amorphous In-Ga-Zn oxide (In:Ga:Zn = 10:1:1), In atom (bonded to 5 O; to 4 O without the defect; 3.20 Å from the defect) at an O vacancy (charge +2; the missing O was bonded to 3 In; nearest metals In at 2.3 Å, In at 2.5 Å, In at 3.0 Å, In at 3.2 Å and In at 3.5 Å) by HSE06 on r2SCAN geometries (remark: such values missed their lab check, which had only other elements; a learned potential made the glass) -> ¹¹⁵In NMR quadrupolar coupling parameter C_Q 255 MHz
ordered Sc0.125Al0.875N (Cm, monoclinic), beryllium replacing scandium, an ordered alloy, in the growth that favours it most, with chemical potentials relative to the elements of -1.33 eV for Be and -3.33 eV for Sc by r2SCAN with HSE06 band edges + a polaron self-interaction correction (remark: the host itself is unstable; the chemical potentials are unsure; not checked against measurements) -> E_form at the VBM (q = 0) 0.90 eV
gaseous Rh(OH), name: hydroxorhodium by binary-encounter-Bethe (BEB) theory on Hartree-Fock orbitals with an ωB97M-V threshold (remark: not checked against measurements; Hartree-Fock's electronic state may differ from DFT's) -> total electron-impact ionization cross section at 10 eV 0.190 Å², total electron-impact ionization cross section at 12 eV 0.666 Å², total electron-impact ionization cross section at 15 eV 1.74 Å², total electron-impact ionization cross section at 20 eV 3.48 Å², total electron-impact ionization cross section at 30 eV 5.71 Å², total electron-impact ionization cross section at 50 eV 7.55 Å²
a vacancy of O at the 180° domain wall on (010) in polar orthorhombic (Pca21) HfO2, with the tetragonal pattern reversed and the polar layers in register, which is locally Pbca, charge 0, defect at (0.25, 0.25, 0.25) of the non-polar parent's cell, 4-fold O site, one defect per 53 Å² of wall by LDA on r2SCAN+rVV10 geometries (remark: not checked against measurements) -> defect–domain-wall binding energy (positive = attractive) 0.013 eV, unsigned energy difference of the defect between the two domains 0.000 eV
B at the (10-12)[1-210] symmetric tilt boundary in hexagonal close-packed Ru, interstitial, 2.92 solute atoms per nm² by LAK + Landauer transport (remark: the same calculation in r2SCAN missed its lab check on pure metals' clean boundaries; may not be converged) -> additional specific resistance due to the solute -0.001 fΩ m², specific resistance 0.549 fΩ m², mean electron reflectivity 48.9 %, ballistic Landauer conductance per unit area 0.8906 ×10¹⁵ S/m²
bare Ru(0001) surface relative to the AlN(0001) surface with NH2 on three quarters of its outermost Al atoms and NH3 on the remainder, initial uptake of bis(ethylcyclopentadienyl)ruthenium after the inhibitor trimethoxy(propyl)silane (100 Pa; a full layer wherever it stays), precursor at 10 Pa by transition-state theory on rev-vdW-DF2//r2SCAN+rVV10 (no better than guessing on published processes) (remark: this method missed its lab check on sticking probabilities; first steps on ideal surfaces, not a film's selectivity; this approach missed its lab check on selectivity; uptake on AlN may be too low; uptake on Ru(0001) is rough) -> decadic logarithm of the uptake rate ratio r(Ru(0001))/r(AlN) at 150 °C 18.4, decadic logarithm of the uptake rate ratio r(Ru(0001))/r(AlN) at 250 °C 14.7, decadic logarithm of the uptake rate ratio r(Ru(0001))/r(AlN) at 350 °C 12.2
SiCl2F2 on Si-terminated Mo3Si(110) by optB88-vdW//rev-vdW-DF2 (remark: the same calculation in rev-vdW-DF2 missed its lab check) -> adsorption energy, with more negative values meaning stronger binding -0.44 eV, ΔE_form (ref. HF(g), SiH4(g), HCl(g), H2(g)) -4.73 eV
amorphous indium gallium zinc oxide with an atomic ratio of In:Ga:Zn = 1:4:1, Ga atom (bonded to 4 O at 1.86 to 1.90 Å) (the lower in coupling of 2 such), defect-free, quenched sample 1 by r2SCAN with semicore states (remark: such values missed their lab check; a learned potential made the glass) -> C_Q(⁷¹Ga) -10.3 MHz
rutile-phase TiO2 with 1 substitutional Si on the Ti sublattice per 8-formula-unit supercell, (001) film at -2% biaxial strain, space group C2/m, the ideal rutile cell's axes a ≤ b, single domain at 0 K and fixed strain by DFT (PBEsol) (remark: the same calculation in r2SCAN+rVV10 missed its lab check; undoped rutile TiO2 comes out much too soft) -> secant permittivity along the film normal between ±1 MV/cm 119, P_ind normal to the film (E = 1 MV/cm) 10.46 μC/cm2, out-of-plane energy storage density at 1 MV/cm 5.14 J/cm³
gaseous ZnC12H29N3O in the saturated vapor over solid Zn2(C10H24N3O)2(Et)2 (C10H24N3O has SMILES CN(C)CC([O-])(CN(C)C)CN(C)C), molecular crystal, space group P-1, 1 formula unit per primitive cell by PBE0-D4//rev-vdW-DF2 (remark: the same calculation in rev-vdW-DF2 missed its lab check on differences between like compounds; melting and decomposition are ignored; this method overstates metal-organics' vapor pressures, on average over tenfold) -> mole fraction in the saturated vapor at a total pressure of 1 Torr 0.78
Cr-substituted polar orthorhombic HfO2 with Cr on 12.5% of cation sites and 3.12% of the O sites vacant to compensate it, stress-free, one quasi-random Hf28Cr4O62 cell, single domain, axis 1 the long one and 3 along the polarization as counted from fluorite by r2SCAN meta-GGA (remark: not checked against measurements) -> elastic modulus C44 81 GPa, elastic modulus C55 71 GPa, elastic modulus C66 106 GPa
Ti + Sb system (two neutral atoms in free space), lowest electronic state found, head-on collision, by centre-of-mass energy by scalar-relativistic ωB97M-V (remark: not checked against measurements) -> r_min at 1 eV 2.017 Å, r_min at 3 eV 1.897 Å, r_min at 10 eV 1.684 Å, r_min at 30 eV 1.428 Å, r_min at 100 eV 1.131 Å, r_min at 300 eV 0.855 Å
gas-phase dissociative electron attachment e⁻ + ScH(NHMe)2 → ScH(NHMe)⁻ + NHMe by CCSD(T)//ωB97X-D3(BJ) (remark: not checked against measurements; spin-contaminated) -> thermochemical threshold Eth(0 K) 3.47 eV
gas-phase silylation IrCp(CO)2 + SiH4 → Ir(SiH3)(CO)2 + CpH by CCSD(T)//ωB97X-D3(BJ) (remark: not checked against measurements) -> enthalpy change from reactants to products at 298 K 156.3 kJ mol⁻¹
1L-NbOBr2 in the NbOI2-type phase, at +4% strain along the metal-oxygen chain axis with the other axis held, in a form with no polar shift, on the polar form's lattice by DFT-LDA (remark: not checked against measurements) -> energy relative to the polar phase 173.80 meV per 8-atom cell
reaction Cu(cyclo[CCHCHCHCH])* → Cu* + cyclo[CCHCHCHCH]* on Al-terminated θ-CuAl2(001) by rev-vdW-DF2 (remark: this method puts whole depositions too far uphill; the surface itself rearranges) -> reaction energy with each species adsorbed separately -0.02 eV
acid dissociation [Ni(NH3)3(H2O)3]²⁺ ⇌ [Ni(NH3)3(OH)(H2O)2]⁺ + H⁺ in water by ωB97M-V/SMD//B3LYP-D4 with no outer waters and a literature proton hydration energy (remark: this method missed its lab check; the method's mean absolute error on like measurements is 4.1 log units) -> acid dissociation constant (pKa) at 25 °C 12.6, standard Gibbs free energy of reaction at 25 °C 71.7 kJ mol⁻¹
bare C54 TiSi2(001) surface, reaction [C5H7O2]* + Ru(tmm)(CO)3 → [C5H7O2]Ru(tmm)(CO)2* + CO (Ru(tmm)(CO)3 = tricarbonyl(trimethylenemethane)ruthenium) at a full inhibitor layer of acetylacetone (enol) (bound by Hacac → C5H7O2* + H*; 2.6 per nm²), less one molecule per cell,, 1.57 nm² cell by rev-vdW-DF2//r2SCAN+rVV10 (remark: not checked against measurements; the slab has a lower form; the top may be a constrained point on the way into the layer) -> energy of the transition state with respect to the separated reactants 0.37 eV
clean (0001) facet of Co, reaction Ru(tmm)(CO)3 → C7H5O3Ru* + H* (by C-H scission; Ru(tmm)(CO)3 = tricarbonyl(trimethylenemethane)ruthenium) at a full inhibitor layer of (dimethylamino)trimethylsilane (bound by SiMe3(NMe2) → SiC5H14N* + ½ H2; 2.0 per nm²), 1.47 nm² cell by r2SCAN+rVV10 (remark: the inhibitors move aside, over an unknown barrier) -> reacting C–H bond distance at the saddle point 1.60 Å, reacting H–Co bond distance at the saddle point 1.55 Å, reacting C–Co bond distance at the saddle point 1.97 Å
Mo(NH3)F6 adsorbed on Mo/N-terminated β-Mo2N(001) by rev-vdW-DF2 (remark: this method missed its lab check) -> formation energy ΔEf with respect to solid molybdenum and gaseous HF, NH3 and H2 -6.50 eV
reaction IrCp(CO)2(g) + 4 AlH(CH3)2(g) → IrAl(s) + AlCp(g) + 2 Al(CH3)3(g) + 2 CO(g) + H2(g) + 2 CH4(g) by RPBE//rev-vdW-DF2 (remark: this method missed its lab check, putting depositions too far uphill) -> ΔE_elec of reaction -2.93 eV, reaction free energy ΔG(T = 200 °C, pi = 1 bar for each gas) -4.13 eV, reaction free energy ΔG(T = 300 °C, pi = 1 bar for each gas) -4.41 eV, reaction free energy ΔG(T = 400 °C, pi = 1 bar for each gas) -4.67 eV
amorphous-phase InGaZnO4, O atom (neighbours Ga at 1.84 Å (which has 4 O), Zn at 1.95 Å (4 O), In at 2.09 Å (5 O); 2.58 Å from the defect) at an O vacancy holding one H (charge +1; as H on metal; the missing O was bonded to 1 In, 1 Ga and 1 Zn; nearest metals Zn at 2.0 Å, Ga at 2.0 Å, In at 2.5 Å, Ga at 2.7 Å and Ga at 3.1 Å) by HSE06 ΔSCF on r2SCAN geometries (remark: not checked against measurements; a learned potential made the glass; without the cell's charged background, about 0.2 eV higher per unit of positive charge) -> O 1s binding energy relative to the average for oxygen in the defect-free film 0.46 eV
sodium- and aluminum-codoped wurtzite ZnO, with 16.7% and 16.7% of cation sites occupied, respectively, stress-free, one quasi-random Zn32Na8Al8O48 cell, lowest unconstrained path found for polarization reversal in 48 formula units by r2SCAN meta-GGA (remark: not checked against measurements) -> ΔEsw (switching barrier) 41.4 meV per formula unit
bulk ZrF4 (C2/c), etch reaction ZrF4(s) + HCl(g) → ZrF3Cl(g) + HF(g) by RPBE//r2SCAN+rVV10 (remark: only r2SCAN+rVV10 has a lab check's verdict) -> overall reaction energy per atom removed 0.61 eV
gaseous 1,2,4-triazole, C atom (bonded to H and 2 N; C-N 1.32 to 1.34 Å), isolated molecule by RPBE ΔSCF on r2SCAN+rVV10 geometries -> vacuum-referenced C 1s core-level binding energy calibrated against one experimental peak 292.59 eV, EB(C 1s) − EB(C 1s of C bonded to 4 H in gas-phase CH4) 1.75 eV
surface step RhCl(CO)2* + Si* → Rh(CO)2* + SiCl* on the (211) face of rhodium by optB88-vdW//rev-vdW-DF2 (remark: the same calculation in rev-vdW-DF2 missed its lab check; the barrier may be too low, as DFT didn't follow the whole path; a much lower path may exist) -> E_act vs. separately adsorbed reactants 1.45 eV
amorphous indium gallium zinc oxide with an atomic ratio of In:Ga:Zn = 1:1:4, nearest metal to an H on metal at an O vacancy holding one H (charge -1; with two electrons trapped on metals) by LAK on r2SCAN geometries (remark: such values missed their lab check; a learned potential made the glass; most sites may ionize in a larger cell; some sites include a lasting rearrangement of the glass; most sites are probably less stable than at charge +1) -> mean abs(C_Q) of ⁶⁷Zn for 8 sites with Zn as that atom 17.6 MHz, ⁶⁷Zn C_Q magnitude (min of 8 Zn sites) 6.9 MHz, maximum magnitude of the ⁶⁷Zn quadrupolar coupling constant C_Q over 8 sites where that atom is Zn 33.3 MHz, spread (1 s.d.) in the absolute value of the nuclear quadrupole coupling constant C_Q of ⁶⁷Zn among 8 sites where the atom is zinc 8.2 MHz, ⁷¹Ga nuclear quadrupole coupling constant C_Q (mean absolute value, 4 sites with Ga in that position) 15.7 MHz, lower end of the range of unsigned ⁷¹Ga quadrupole couplings C_Q at 4 such gallium sites 12.7 MHz
amorphous indium gallium zinc oxide with an atomic ratio of In:Ga:Zn = 1:1:2, O atom (bonded to 2 In and 2 Zn at 1.93 to 2.22 Å), defect-free, quenched sample 2 by r2SCAN meta-GGA (remark: such values missed their lab check; a learned potential made the glass) -> ¹⁷O quadrupolar coupling constant C_Q -1.50 MHz, ηQ 0.42
amorphous indium gallium zinc oxide with an atomic ratio of In:Ga:Zn = 2:1:1, In atom (bonded to 5 O; to 6 O without the defect; 3.61 Å from the defect) at interstitial H (charge -1; as H on metal; nearest metals Ga at 1.8 Å, In at 2.0 Å, Zn at 2.5 Å, In at 3.1 Å and Ga at 3.2 Å) by r2SCAN meta-GGA (remark: such values missed their lab check, which had only other elements; a learned potential made the glass; usually not the lowest form at this charge) -> ¹¹⁵In NMR quadrupolar coupling parameter C_Q 115 MHz, ηQ 0.76
zinc- and silicon-codoped wurtzite Al0.75Sc0.25N, with 4.17% and 4.17% of cation sites occupied, respectively, stress-free, one quasi-random Al32Sc12Si2Zn2N48 cell by DFT (PBEsol) (remark: the same calculation in r2SCAN+rVV10 missed its lab check) -> kt2 (electromechanical coupling) 16.9 %
beta-silicon nitride, rhenium replacing silicon, net spin 1 μB at charge -4 and 2 μB at charge -5, in a metastable form at charge -5 by DD-r2SCAN (remark: one charge is never the lowest (negative U); an unsure charge correction; such values missed their lab check) -> vertical optical ionization energy, electron to the conduction band, initial charge state -5 1.54 eV, photon energy of vertical emission on hole capture at charge -5, if radiative 5.41 eV
O + I system (two neutral atoms in free space), lowest electronic state found, classical scattering by the repulsive part of the potential, by centre-of-mass energy by scalar-relativistic Hartree-Fock (remark: not checked against measurements) -> MTCS at 100 eV 3.22 Å², MTCS at 300 eV 1.93 Å², MTCS at 1000 eV 0.927 Å², MTCS at 3000 eV 0.422 Å²